compound  symmetry  case  method  remark  result
sublimation 1/2 Mn2(C4H14NSi2)4(s) → MnC8H28N2Si4(g) (C4H14NSi2 has SMILES C[SiH](C)[N-][SiH](C)C)  -  molecular crystal, space group P-1, 1 formula unit per primitive cell  r2SCAN+rVV10//rev-vdW-DF2  the same calculation in rev-vdW-DF2 missed its lab check on differences between like compounds; the crystal's bond lengths may be wrong, to judge by measurements  sublimation enthalpy at 298 K 179.7 kJ/mol
3C-SiC (F-43m) with Mg on 1.56% of the Si sites (7.6×10²⁰ cm⁻³)  -  periodic array of neutral dopants, at the undoped r2SCAN lattice, no spin-orbit coupling  DFT-r2SCAN  not checked against measurements; the valence band edge is ill-defined  computed mean energy of the lowest minority-spin impurity band in the gap (above the valence band edge) 0.15 eV; computed bottom of the lowest minority-spin impurity band in the gap (above the valence band edge) -0.05 eV; computed top of the lowest minority-spin impurity band in the gap (above the valence band edge) 0.60 eV; filling of the lowest minority-spin impurity band in the gap 93 %; share on Mg of the lowest minority-spin impurity band in the gap 6 %; share on Mg's neighbors of the lowest minority-spin impurity band in the gap 48 %
BP  F4̄3m, #216  antimony on a boron site at a coherent twin boundary (CTB) on (111), a rotation twin, charge 0  PBEsol on rescaled r2SCAN geometries (VASP)  not checked against measurements; a lower structure may be missing  segregation energy (on the site nearest the fault plane, negative if bound) 0.112 eV; segregation energy (on the lowest site near the fault, negative if bound) -0.094 eV
monoclinic HfO2  P21/c  La on Hf's site next to interstitial Li, in its lowest form at each charge  DD-r2SCAN  not checked against measurements  transition level above valence band (+2/+1) 0.62 eV; pressure coefficient of the transition level's height above the valence band (+2/+1) 38 meV/GPa; pressure coefficient of the transition level's depth below the conduction band (+2/+1) -30 meV/GPa
polar Pca2₁ phase of HfO₂ with 6.25 cat.% Sr and compensating vacancies on 3.12% of O sites  -  clamped to the polar phase's (111) plane at 0% biaxial strain, in its own lowest orientation, one quasi-random Hf30Sr2O62 cell  r2SCAN+rVV10  not checked against measurements  energy relative to the polar Pca21 film 0.0 meV per formula unit
Ru  P6₃/mmc, #194  diffusion of interstitial S, at the highest saddle for diffusion in three dimensions, S next to 3 Ru  DFT-r2SCAN  -  shortest S-Ru distance 2.00 Å; distance of S from the nearest ideal Ru site 1.56 Å; length of S's hop 2.13 Å
short-circuited metal-insulator-metal stack (metal: Mo(110), insulator: wurtzite Al₀.₆₇Sc₀.₃₃N(0001))  -  8 cation planes thick, ordered alloy with zigzag chains of the rarer cation, bcc Mo strained to fit the film, abrupt single-domain model, with 1/3 N added for each outermost cation at its top interface, polarized away from the top interface  r2SCAN+rVV10  not checked against measurements; an electrode reconstructed  out-of-plane zero-field polarization of the structure in the film's middle (counted from the layered hexagonal structure) 108.0 μC/cm²; electric displacement field in the film's middle 108.7 μC/cm²; out-of-plane strain in the film's middle (relative to the bulk at the same in-plane lattice) 0.2 %
bixbyite In2O3  Ia-3  Be on In's site, C2-symmetric In site, charge +3, Be relaxed off the site, no free-carrier scattering, 1e20 defects/cm³  PBEsol (partly with r2SCAN force constants) + T-matrix and Boltzmann transport  the same calculation in r2SCAN missed its lab check on dopants that give free carriers; the defect's scattering is probably a little low  mean phonon-defect scattering rate from the force-constant change alone (0.5 THz) 0.16 ns⁻¹; mean phonon-defect scattering rate from the force-constant change alone (1 THz) 2.6 ns⁻¹; mean phonon-defect scattering rate from the force-constant change alone (1.5 THz) 14 ns⁻¹; mean phonon-defect scattering rate from the force-constant change alone (2 THz) 65 ns⁻¹; mean phonon-defect scattering rate from the force-constant change alone (3 THz) 140 ns⁻¹; mean phonon-defect scattering rate from the force-constant change alone (4 THz) 130 ns⁻¹
non-crystalline Al₂O₃ with 7.2 F atoms per square nanometre  -  ligand transfer F* + B(CH3)3 → CH3* + BF(CH3)2, which hands CH3 to a top Al atom (originally bonded to 2 O and 2 F), 1.11 nm² cell  transition-state theory on r2SCAN+rVV10  this method missed its lab check on barriers; one patch of a glass that a learned potential made; the products lie above the transition state; the surface is metastable, as it has a lower form  log10 of the rate of crossing the barrier in s⁻¹ (from the gas at 1 Torr, per free site, 150 °C) -3.0; log10 of the rate of crossing the barrier in s⁻¹ (from the gas at 1 Torr, per free site, 250 °C) -2.5; log10 of the rate of crossing the barrier in s⁻¹ (from the gas at 1 Torr, per free site, 350 °C) -2.1; log10 of the rate constant of crossing the barrier in s⁻¹ (from the adsorbed state, 150 °C) 3.6; log10 of the rate constant of crossing the barrier in s⁻¹ (from the adsorbed state, 250 °C) 5.0; log10 of the rate constant of crossing the barrier in s⁻¹ (from the adsorbed state, 350 °C) 6.0
gas-phase conversion of NbCl₅ to Nb(SiCl₃)Cl₄ via silylation by Si₂Cl₆ with release of SiCl₄  -  -  r2SCAN-D4//ωB97X-D3(BJ)  not checked against measurements  activation enthalpy at 298 K (from separated reactants, singlet path) 168.4 kJ/mol
gas-phase protolysis SiH3N(CH3)2 + CH3C(O)OH → SiH2(N(CH3)2)(OC(CH3)(O)) + H2  -  -  ωB97X-D3(BJ)  -  activation entropy at 298 K and 1 bar (from separated reactants, singlet path) -181.9 J/(mol K); zero-point contribution to the activation enthalpy (from separated reactants, singlet path) -1.2 kJ/mol
ZnInGaO₄  R3m, #160  Ga-site Be (Be(Ga)), ordered model, charge -1, no free-carrier scattering, 1e20 defects/cm³  HSE06 (partly with r2SCAN force constants) + T-matrix and Boltzmann transport  the same calculation in r2SCAN missed its lab check on dopants that give free carriers; the defect's scattering is probably a little low; the real, disordered material conducts heat much less well  lattice thermal conductivity at 300 K (along c) 15.9 W/(m K)
a shorted capacitor of polar (Pca21) ZrO2 (001) between Mo(110) electrodes  -  8 cation planes thick, bcc Mo strained to fit the film, abrupt single-domain model, polarization counted from cubic fluorite, with 1/2 O added and 1/2 H added for each outermost cation at its top interface  RPBE on r2SCAN+rVV10 geometries  not checked against measurements; such voltages were far off in lab checks, mostly with the wrong sign  built-in voltage (top electron barrier minus bottom, at zero displacement field) -0.10 V
c-BN  -  Be–C defect pair (Be(B)–C(N)), charge -1, spin 1/2, about C3v symmetry, nucleus: N with 4 B at 1.55 to 1.59 Å, 2.45 Å from the atom with the most spin, mean of 3 alike  r2SCAN on HSE06 geometries  -  quadrupole coupling eQVzz/h of ¹⁴N 0.08 MHz; net spin on the atom (in its Voronoi cell) 0.048 electrons
β-Si₃N₄(0001) with surface densities of 6.0 nm⁻² for NH₂ and 6.0 nm⁻² for NH  -  band of the symmetric Si-N stretch of NH bonded to two Si (mixed with the motion of the slab's own bonds; one mode per cell) at the reacting site after the step N-H* + SiCl4 → N-SiCl3* + HCl, 1.5 nm² cell  DFT-PBEsol  not checked against measurements; the product may have lower forms; less sure, as it couples to atoms that were held  infrared intensity (per cell, field normal to the surface) 14 km/mol
Sn–O bond-breaking reaction of H₃PO₄ with the Sn(CH₃)(OH)₂-OSn(OH)₂CH₃ cluster (Sn-oxo photoresist model) in water  -  3 further explicit waters, etchant at 1 mol/L, a path on which the metal first binds the new group  ωB97M-V/SMD//B3LYP-D4  this method missed its lab check; includes the metal's uptake of water; the metal may hold too few waters; forms with a further bridge, which can be much lower, were left out  Gibbs energy of the reactant complex relative to the separated reactants (25 °C) -42.5 kJ/mol; Gibbs energy of the first transition state relative to the separated reactants (Sn-O forms, 25 °C) -21.2 kJ/mol; Gibbs energy of the intermediate relative to the separated reactants (with the bond whole and a new group other than water on the metal, 25 °C) -50.9 kJ/mol; Gibbs energy of the product complex relative to the separated reactants (25 °C) -43.2 kJ/mol
hexagonal GaN  -  B–F defect pair (B(Ga)–Fᵢ), charge 0, C1 but nearly Cs symmetry, local vibrational mode: the 2nd highest of 7  HSE06 at r2SCAN's lattice  -  harmonic wavenumber 823 cm-1
β-Ga2O3  C2/m  C on O's site next to Sn on Ga's site, charge 0, spin 1/2, on the Ga site with 6 O at a mean 2.00 Å and the O site with 3 Ga at a mean 1.87 Å, about Cs symmetry, nucleus: Ga with 6 O at 1.95 to 2.11 Å, 3.36 Å from the atom with the most spin  DFT-HSE06  this charge is never the stable one  quadrupole coupling eQVzz/h of ⁶⁹Ga 13.3 MHz; field-gradient asymmetry η 0.56; net spin on the atom (in its Voronoi cell) 0.000 electrons; net p spin on the atom (in its PAW sphere) -0.001 electrons
In-Ga-Zn oxide (amorphous, 2:1:2 metal atomic ratio)  -  O atom (bonded to 1 Ga and 2 Zn at 1.80 to 1.96 Å), defect-free, quenched sample 6  r2SCAN with semicore states  such values missed their lab check; a learned potential made the glass  quadrupole coupling C_Q of ¹⁷O 4.17 MHz
parallel-aligned GaSe homobilayer halfway along the AbbA BccB to AbbA CaaC switching pathway  -  at +4% biaxial strain, sites lettered from the bottom, anions in capitals  r2SCAN+rVV10  not checked against measurements  energy relative to AbbA BccB stacking 17.70 meV per unit cell; interlayer spacing between the facing atomic planes 3.357 Å
H2O adsorbed on Al/Cu-terminated θ-CuAl2(101)  -  -  rev-vdW-DF2  -  shortest bond from adsorbate O to surface Al 2.04 Å; longest O-H bond length within the adsorbate 1.00 Å
wet-etch hydrolysis of the Si-N bond in the nitride cluster model Si(NH₂)₃-N(SiH₃)₂ of silicon nitride by water with acetic acid help  -  3 further explicit waters, etchant at 1 mol/L, associative path  B3LYP-D4/C-PCM  this method missed its lab check; probably overstates the barrier, as another protonated group would leave first; ωB97M-V's Si-N barriers are far below those from measured etch rates  Gibbs energy rise at 25 °C (between the two points that set ωB97M-V's barrier) 67.6 kJ/mol
hydroxylated α-cristobalite SiO₂(101) (single silanols, 4.9 OH/nm²)  -  band of the O-H stretch of weakly hydrogen-bonded OH bonded to Si (one mode per cell) at the reacting site before the step O-HfCl3* + H → O-HfCl2* + HCl (earlier: HfCl4 binds at O-H and loses Cl as HCl), 1.6 nm² cell  DFT-PBEsol  such values missed their lab check in r2SCAN+rVV10  harmonic wavenumber 3578 cm-1
amorphous Ti48Al12C40  -  melt-quenched  DFT-PBEsol  some light atoms bonded to each other; a learned potential made the glass  typical distance from Al to the nearest Al 2.68 Å; typical distance from Al to the nearest C 2.05 Å; typical distance from Al to the nearest Ti 2.65 Å; typical distance from C to the nearest C 2.80 Å; typical distance from C to the nearest Ti 2.05 Å; typical distance from Ti to the nearest Ti 2.76 Å